{"formula": "the aqueous cleavage of the Si-O bond of Si(OH)F2-OSiH3 (a cluster model of SiO2) by acid hydrolysis with H3O⁺", "case": "4 further explicit waters, etchant at 1 mol/L, associative path", "xc": "PBE0-D3(BJ)/SMD//B3LYP-D4", "remark": "this method missed its lab check; in ωB97M-V/SMD it lies below a neighboring minimum, so is no barrier from that side; probably too high, as the hydronium must stay beside the bond", "Gibbs free energy of the second transition state (H transfer) relative to the separated reactants at 25 °C [kJ/mol]": 48.1, "free energy of the third activated complex (H transfer) relative to the sum of the individual reactant free energies at 25 °C [kJ/mol]": 50.5}
{"formula": "Ge–Si bond cleavage in Ge(OH)F2-SiH3 (a cluster model of SiGe) by HF2⁻ in aqueous solution", "case": "3 added explicit waters, c(etchant) = 1 mol/L, along the associative path", "xc": "r²SCAN-D4/SMD//B3LYP-D4", "remark": "this method missed its lab check; in ωB97M-V/SMD it lies below a neighboring minimum, so is no barrier from that side", "free energy of the second transition state (Ge–F bond formation and hydrogen transfer) with respect to the isolated reactants at 25 °C [kJ/mol]": 22.5}